First-principles data

OFR2 predicts that Al2TeS (R3m) has a mean atomic volume of 21.9 Å³/atom.